crystal & system & method & remark & result \\
\hline
amorphous In-Ga-Zn-O (In:Ga:Zn = 3:2:1) & O atom (bonded to 2 Ga and 1 Zn at 1.81 to 1.95 Å), defect-free, quenched sample 7 & r2SCAN & such values missed their lab check; a learned potential made the glass & C_Q(¹⁷O) 4.80 MHz; EFG tensor asymmetry 0.29 \\
amorphous In-Ga-Zn oxide (In:Ga:Zn = 2:1:3) & O atom (bonded to 3 In and 1 Zn; 3.09 Å from the defect) at an O vacancy holding two H (charge 0; as two H on metals; the missing O was bonded to 2 In and 2 Zn; nearest metals In at 2.2 Å, In at 2.2 Å, Zn at 2.4 Å, Zn at 3.1 Å and Zn at 3.1 Å) & HSE06 on r2SCAN geometries & such values missed their lab check; a learned potential made the glass & C_Q(¹⁷O) 4.49 MHz \\
amorphous-phase Ga2O3 & O atom (bonded to 2 Ga at 1.78 to 1.83 Å), defect-free, quenched sample 7 & HSE06 on r2SCAN geometries & such values missed their lab check; a learned potential made the glass & C_Q(¹⁷O) 5.21 MHz \\
reduced-density amorphous InGaZnO4 (ρ = 5.53 g cm⁻³) & O atom (bonded to 2 Ga and 1 Zn; to 1 In, 2 Ga and 1 Zn without the defect; 3.92 Å from the defect) at an O vacancy with one H 2.7 Å away (charge -1; as H on metal; the missing O was bonded to 2 In and 1 Zn; the metals nearest to the vacant site are Zn at 1.7 Å, In at 1.7 Å, In at 2.3 Å, Zn at 3.2 Å and In at 3.3 Å) & r2SCAN & such values missed their lab check; a learned potential made the glass; metals trap two of the electrons, and in HSE06 such forms are almost never as stable as charge +1; the sign means little, as η is near 1 & C_Q(¹⁷O) 2.63 MHz; EFG tensor asymmetry 0.94 \\
amorphous Ga-Zn-O with Ga:Zn = 5:1 & O atom (bonded to 2 Ga and 2 Zn at 1.83 to 2.22 Å), defect-free, quenched sample 3 & HSE06 on r2SCAN geometries & such values missed their lab check; a learned potential made the glass; the sign means little, as η is near 1 & C_Q(¹⁷O) -3.45 MHz \\
amorphous In-Zn-O with In:Zn = 1:2 & O atom (bonded to 2 In and 2 Zn at 2.01 to 2.19 Å), defect-free, quenched sample 7 & HSE06 on r2SCAN geometries & such values missed their lab check; a learned potential made the glass; the sign means little, as η is near 1 & C_Q(¹⁷O) -3.42 MHz \\
amorphous In-Ga-Zn oxide (In:Ga:Zn = 4:2:3) & O atom (bonded to 3 In and 1 Zn; 2.51 Å from the defect) at an O vacancy holding one H (charge -1; as H on metal; the missing O was bonded to 1 In, 1 Ga and 2 Zn; nearest metals Zn at 1.6 Å, Ga at 1.7 Å, Zn at 2.0 Å, In at 2.6 Å and Zn at 3.2 Å) & LAK on r2SCAN geometries & such values missed their lab check; a learned potential made the glass; it may ionize in a larger cell; metals trap two of the electrons, and in HSE06 such forms are almost never as stable as charge +1 & C_Q(¹⁷O) 1.82 MHz \\
amorphous Ga-Zn-O with Ga:Zn = 1:5 & O atom (bonded to 4 Zn; 3.42 Å from the defect) at an O vacancy holding one H (charge -1; as H on metal; the missing O was bonded to 4 Zn; nearest metals Zn at 1.6 Å, Zn at 1.8 Å, Zn at 2.1 Å, Zn at 2.3 Å and Zn at 3.1 Å) & r2SCAN & such values missed their lab check; a learned potential made the glass; it may ionize in a larger cell; metals trap two of the electrons, and in HSE06 such forms are almost never as stable as charge +1 & C_Q(¹⁷O) 2.39 MHz; EFG tensor asymmetry 0.45 \\